Simulation summary

ZnSiO3 in P-1, neutral missing Zn atom, 30-atom host supercell
functional: PBE+D3
remark: doubtful: the moment doesn't fit the electron count, so bands are partly filled on this k-mesh
net spin magnetisation per cell: 1.439 Bohr magnetons
max. atomic spin moment ms: 0.148 Bohr magnetons

TiSiO4 in F-43m, Sb replacing Si, 1 of 4 replaced
functional: GGA-PBEsol
net spin magnetisation per cell: 1 Bohr magnetons
max. atomic spin moment ms: 0.208 Bohr magnetons

GaAs, neutral missing Ga atom, 32-atom host supercell
functional: r²SCAN
remark: doubtful: the moment doesn't fit the electron count, so bands are partly filled on this k-mesh
net spin magnetisation per cell: 1.889 Bohr magnetons
max. atomic spin moment ms: 0.134 Bohr magnetons

InAl3O6 in R3, Zn replacing In, 1 of 4 replaced
functional: LDA
net spin magnetisation per cell: 1 Bohr magnetons
max. atomic spin moment ms: 0.105 Bohr magnetons

TiCoSb in R3m, neutral Co-on-Sb antisite, under -2% of biaxial strain in the (111) plane (on the ordered crystal's own axes), 24-atom cell
functional: GGA-PBEsol
remark: doubtful: the moment doesn't fit the electron count, so bands are partly filled on this k-mesh
net spin magnetisation per cell: 1.482 Bohr magnetons
max. atomic spin moment ms: 1.340 Bohr magnetons

ScInN2 in R-3m, neutral missing Sc atom, in-plane biaxial strain of +2%, (0001) orientation (pseudocubic {111}), 28-atom simulation cell
functional: GGA-PBEsol
remark: doubtful: the moment doesn't fit the electron count, so bands are partly filled on this k-mesh
net spin magnetisation per cell: 0.849 Bohr magnetons
max. atomic spin moment ms: 0.055 Bohr magnetons

β-Si3N4, C replacing N (site 2 of 2), 1 of 16 replaced
functional: GGA-PBEsol
net spin magnetisation per cell: 0.999 Bohr magnetons
max. atomic spin moment ms: 0.343 Bohr magnetons

HfSnS3Se in P3m1, Cl substituting for S (site 2 of 3), 1 in 12
functional: PBE+D3(BJ)
remark: doubtful
net spin magnetisation per cell: 0.331 Bohr magnetons
max. atomic spin moment ms: 0.048 Bohr magnetons

HfSSe in P3m1, Cl replacing S, 1 of 9 replaced
functional: PBE+D3(BJ)
remark: doubtful
net spin magnetisation per cell: 0.145 Bohr magnetons
max. atomic spin moment ms: 0.010 Bohr magnetons

Ga4TeSSe2 in P3m1, Br replacing S, 1 of 4 replaced
functional: PBE+D3(BJ)
remark: doubtful
net spin magnetisation per cell: 0.115 Bohr magnetons
max. atomic spin moment ms: 0.006 Bohr magnetons

wurtzite AlN in P63mc, C substituting for N, 12.5% C
functional: SCAN
net spin magnetisation per cell: 1 Bohr magnetons
max. atomic spin moment ms: 0.345 Bohr magnetons

MgZn5S4Te2 in P3m1, N replacing S (site 1 of 4), N doping level: 8.33%
functional: GGA-PBEsol
remark: doubtful
net spin magnetisation per cell: 0.250 Bohr magnetons
max. atomic spin moment ms: 0.040 Bohr magnetons

Mg2Hf3O8 in P63mc, Cu replacing Mg (4-fold site), 1 of 4 replaced
functional: HSEsol
remark: doubtful
net spin magnetisation per cell: 1 Bohr magnetons
max. atomic spin moment ms: 0.799 Bohr magnetons

NaBiAsBr in R3m, neutral missing As atom, 28-atom host supercell
functional: PBE+D3(BJ)
net spin magnetisation per cell: 0.997 Bohr magnetons
max. atomic spin moment ms: 0.118 Bohr magnetons

Hf4S5ClSe2 in P3m1, dopants on mutually distant sites
functional: LDA
remark: doubtful
net spin magnetisation per cell: 0.006 Bohr magnetons

zinc-blende CdTe in F-43m, V substituting for Cd, 1 in 16
functional: GGA-PBEsol
remark: doubtful: the moment doesn't fit the electron count, so bands are partly filled on this k-mesh
net spin magnetisation per cell: 2.751 Bohr magnetons
max. atomic spin moment ms: 2.349 Bohr magnetons

ZrHfO4 in P-4m2, neutral Zr vacancy, under +1% of biaxial strain in the (001) plane, 24-atom cell
functional: GGA-PBEsol
net spin magnetisation per cell: 4 Bohr magnetons
max. atomic spin moment ms: 0.553 Bohr magnetons

Al4TaNb3O16 in Immm, neutral missing Al atom (site 2 of 2), 24-atom host supercell
functional: LDA
remark: doubtful: the moment doesn't fit the electron count, so bands are partly filled on this k-mesh
net spin magnetisation per cell: 2.563 Bohr magnetons
max. atomic spin moment ms: 0.432 Bohr magnetons

InAlN2 in Cm, Si replacing N (site 2 of 6), 1 of 18 replaced
functional: GGA-PBE
net spin magnetisation per cell: 1.059 Bohr magnetons
max. atomic spin moment ms: 0.198 Bohr magnetons

MgCd2Hg3S6 in Cm, neutral missing Hg atom (site 1 of 2), 36-atom host supercell
functional: GGA-PBEsol
remark: doubtful
net spin magnetisation per cell: 0.213 Bohr magnetons
max. atomic spin moment ms: 0.035 Bohr magnetons

Ni in Fm-3m, Fe substituting for Ni, 1 in 27
functional: GGA-PBEsol
remark: doubtful
net spin magnetisation per cell: 19.2 Bohr magnetons

CaPdBr6 in R-3, Ag replacing Pd, 1 of 4 replaced
functional: GGA-PBEsol
net spin magnetisation per cell: 0.997 Bohr magnetons
max. atomic spin moment ms: 0.202 Bohr magnetons

YScAl4N6 in Cm, C replacing N (next to 2 Al), C doping level: 5.56%
functional: GGA-PBE
net spin magnetisation per cell: 0.998 Bohr magnetons
max. atomic spin moment ms: 0.307 Bohr magnetons

InGaN2 in P3m1, neutral missing Ga atom (site 2 of 2), 32-atom host supercell
functional: GGA-PBEsol
remark: doubtful: the moment doesn't fit the electron count, so bands are partly filled on this k-mesh
net spin magnetisation per cell: 2.75 Bohr magnetons
max. atomic spin moment ms: 0.489 Bohr magnetons